a-SiO2 with an OH site density of 4.1 sites/nm², bis(ethylcyclopentadienyl)ruthenium adsorbed on a full inhibitor layer of (dimethylamino)dimethyl(octyl)silane (bound by SiMe2(nOct)(NMe2) + H* → SiC10H23* + C2H7N; 2.8 per nm²), less one molecule per cell,, surface cell area 1.45 nm²; r²SCAN+rVV10 (remark: not checked against measurements; a better pose may have been missed; one patch of a glass that a learned potential made; the reference layer relaxed to a lower form; the slab has a lower form); energy of molecular adsorption, with negative values meaning bound -0.84 eV
native-oxide model for ruthenium consisting of a disordered RuO2 layer on Ru(0001) with 3.8 OH per square nanometre, reaction Hf(NEtMe)4 → C12H31HfN4* + H* (by C-H scission; Hf(NEtMe)4 = tetrakis(ethylmethylamido)hafnium), surface cell area 1.57 nm²; optB88-vdW//r²SCAN+rVV10 (remark: not checked against measurements; its electronic state is in doubt; one patch of a glass that a learned potential made); reaction energy from the separated reactants to the adsorbed products -2.67 eV
amorphous HfO2 with 6.7 OH per nm², reaction HfCl4 → HfCl3* + Cl* at a full inhibitor layer of 1,2-ethanedithiol (bound by ethanedithiol + OH* → C2H5S2* + H2O; 3.3 per nm²), less one molecule per cell,, 1.19 nm² cell; rev-vdW-DF2//r²SCAN+rVV10 (remark: not checked against measurements; one patch of a glass that a learned potential made; the inhibitors move aside, over an unknown barrier; the top may be a constrained point on the way into the layer); transition-state energy relative to the separated reactants -0.66 eV; ETS(inhibited) − ETS(uninhibited), each at its best site 1.10 eV
bare TiN(100), reaction Ru(EtCp)(NC4H4) → C11H12NRu* + H* (by C-H scission, on the surface's metal atoms; Ru(EtCp)(NC4H4) = (ethylcyclopentadienyl)(pyrrolyl)ruthenium) at a full inhibitor layer of acetylacetone (enol) (bound by Hacac → C5H7O2* + ½ H2; 3.4 per nm²), 1.78 nm² cell, gas at 10 Pa; transition-state theory on optB88-vdW//r²SCAN+rVV10 (remark: not checked against measurements; from a constrained structure, not a true saddle; its electronic state is in doubt; with estimated vibrations); activation energy of the reaction from the adsorbed state, from the local Arrhenius slope at 250 °C 4.87 eV; log10 of the surface reaction rate constant relative to the adsorbed state, k in s⁻¹, T = 250 °C -33.8
hydroxylated ZrO2(-111) in the monoclinic phase, with 4.5 bridging OH/nm², tricarbonyl(trimethylenemethane)ruthenium adsorbed on a full inhibitor layer of ethanol (bound by EtOH + OH* → C2H5O* + H2O; 4.5 per nm²), less one molecule per cell,, 1.33 nm² supercell, gas pressure 10 Pa; transition-state theory on rev-vdW-DF2//r²SCAN+rVV10 (remark: not checked against measurements; with estimated vibrations); log10 of the equilibrium fractional coverage of the molecular (non-dissociated) precursor state at 250 °C, ignoring its reactions -6.9
clean Ru(0001) surface, reaction RuO4 → RuO3* + O* at a full inhibitor layer of (dimethylamino)dimethyl(octyl)silane (bound by SiMe2(nOct)(NMe2) → SiC12H28N* + ½ H2; 1.9 per nm²), 1.57 nm² supercell, gas pressure 10 Pa; transition-state theory on rev-vdW-DF2//r²SCAN+rVV10 (remark: not checked against measurements; an unconfirmed saddle; with estimated vibrations); decadic logarithm of the reaction probability per incident molecule at 250 °C 0.0
clean W(110) surface, reaction [C6H6N]* + Hf(MeCp)2Me(OMe) → Me* + [C6H6N]Hf(MeCp)2(OMe)* (Hf(MeCp)2Me(OMe) = methoxo(methyl)bis(methylcyclopentadienyl)hafnium) at a full inhibitor layer of aniline (bound by aniline → C6H6N* + ½ H2; 2.7 per nm²), surface cell area 1.48 nm²; optB88-vdW//r²SCAN+rVV10 (remark: not checked against measurements; an unconfirmed saddle); transition-state energy relative to the separated reactants 0.37 eV; barrier height measured from the adsorbed state 1.55 eV
clean Cu(100) surface, reaction [C4H9S]* + MoCl5 → Cl* + [C4H9S]MoCl4 at a full inhibitor layer of butanethiol (bound by BuSH → C4H9S* + ½ H2; 5.9 per nm²), less one molecule per cell,, surface cell area 1.01 nm²; r²SCAN+rVV10 (remark: not checked against measurements; the reference layer relaxed to a lower form; the top may be a constrained point on the way into the layer); transition-state energy relative to the separated reactants -1.49 eV
wurtzite CoO(0001) with 5.7 bridging OH per nm² (a model of native cobalt oxide), MoCl5 adsorbed on a full inhibitor layer of 3-hexyne (bound by hexyne + H* → C6H11*; 2.8 per nm²), less one molecule per cell,, 1.40 nm² supercell, gas pressure 10 Pa; transition-state theory on rev-vdW-DF2//r²SCAN+rVV10 (remark: not checked against measurements; this method nearly closes the oxide's gap; with estimated vibrations); log10 of the equilibrium fractional coverage of the molecular (non-dissociated) precursor state at 400 °C, ignoring its reactions 0.0
amorphous WO3 with 4.1 OH/nm² (model of the native oxide on W), reaction C5H13O2Si* + H* → C3H8 + C2H6O2Si* at a full inhibitor layer of trimethoxy(propyl)silane (bound by Si(nPr)(OMe)3 + H* → SiC5H13O2* + CH4O; 2.0 per nm²), surface cell area 1.46 nm²; ωB97M-V//r²SCAN+rVV10 (remark: r2SCAN+rVV10 missed its lab check on layers' densities and losses; a higher saddle may lie on the way; a lower path may exist; one patch of a glass that a learned potential made); energy barrier 2.32 eV
a-Al2O3 with an OH site density of 7.2 sites/nm², reaction O-[C3H9Si]* + InCp → O-In* + [C3H9Si]C5H5 (InCp = (cyclopentadienyl)indium) at a full inhibitor layer of (dimethylamino)trimethylsilane (bound by SiMe3(NMe2) + H* → SiC3H9* + C2H7N; 2.7 per nm²), surface cell area 1.11 nm²; r²SCAN+rVV10 (remark: an unconfirmed saddle; one patch of a glass that a learned potential made; the slab has a lower form); net Bader charge of the reacting O atom at the TS -1.60 e; net Bader charge of the reacting Si atom at the TS 2.90 e; net Bader charge of the reacting In atom at the TS 0.70 e; net Bader charge of the reacting C atom at the TS -0.36 e
clean Mo(110) surface, MoCl5 adsorbed on a full inhibitor layer of (dimethylamino)dimethyl(3,3,3-trifluoropropyl)silane (bound by SiMe2(C2H4CF3)(NMe2) → SiC7H15NF3* + ½ H2; 2.0 per nm²), less one molecule per cell,, surface cell area 1.54 nm²; transition-state theory on optB88-vdW//r²SCAN+rVV10 (remark: not checked against measurements; its electronic state is in doubt; with estimated vibrations); kB T² d ln k_des/dT for molecular desorption at 400 °C 6.19 eV; log10 of the molecular desorption rate constant in s⁻¹ at 250 °C -41.6; log10 of the molecular desorption rate constant in s⁻¹ at 400 °C -28.3; log10 of the molecular desorption rate constant in s⁻¹ at 550 °C -19.9
clean Co(0001) surface, reaction [C4H7O]* + Hf(NMe2)4 → NMe2* + [C4H7O]Hf(NMe2)3* (Hf(NMe2)4 = tetrakis(dimethylamido)hafnium) at a full inhibitor layer of butanal (bound by butanal → C4H7O* + ½ H2; 6.1 per nm²), 1.47 nm² supercell, gas pressure 10 Pa; transition-state theory on rev-vdW-DF2//r²SCAN+rVV10 (remark: not checked against measurements; from a constrained structure, not a true saddle; the final products' energy is unknown; with estimated vibrations); log10 of the site-normalised net rate (s⁻¹) at 150 °C, parallel reactions not considered -86.4; log10 of the site-normalised net rate (s⁻¹) at 250 °C, parallel reactions not considered -70.9; log10 of the site-normalised net rate (s⁻¹) at 350 °C, parallel reactions not considered -60.4
NH2/NH-terminated amorphous Si3N4 (4.3 NH2/nm², 4.3 NH/nm²), HfCl4 adsorbed on a full inhibitor layer of (3-aminopropyl)triethoxysilane (bound by APTES → SiC9H22NO3* + H*; 1.7 per nm²), less one molecule per cell,, surface cell area 1.16 nm²; optB88-vdW//r²SCAN+rVV10 (remark: not checked against measurements; one patch of a glass that a learned potential made; the slab has a lower form); energy of molecular adsorption, with negative values meaning bound -2.35 eV
clean NiAl(110) surface, reaction MoO2Cl2 → MoOCl2* + O* at a full inhibitor layer of butanethiol (bound by BuSH → C4H9S* + ½ H2; 6.5 per nm²), surface cell area 0.92 nm²; optB88-vdW//r²SCAN+rVV10 (remark: not checked against measurements; from a constrained structure, not a true saddle; includes a rearrangement of the surface; the inhibitors move aside, over an unknown barrier; the top may be a constrained point on the way into the layer); transition-state energy relative to the separated reactants 1.17 eV; ETS(inhibited) − ETS(uninhibited), each at its best site 2.97 eV
Cu2O(100) with 5.6 μ-OH/nm² (a copper native-oxide model) bearing the O-WF5* product of O-H* + WF6 → O-WF5* + HF, reaction WF5* + H2 → WHF4* + HF, 1.43 nm² supercell, gas pressure 10 Pa; transition-state theory on r²SCAN+rVV10 (remark: not checked against measurements; the path was followed in a higher electronic state); log10 of the site-normalised net rate (s⁻¹) at 150 °C, parallel reactions not considered -16.0; log10 of the site-normalised net rate (s⁻¹) at 250 °C, parallel reactions not considered -12.5; log10 of the site-normalised net rate (s⁻¹) at 350 °C, parallel reactions not considered -10.1; log10 of the site-normalised net rate (s⁻¹) at 450 °C, parallel reactions not considered -8.4